Calculated properties

compound, symmetry, functional, volume [Å³/atom]
W₂TiVSe₈, Cmm2, PBEsol, 21.1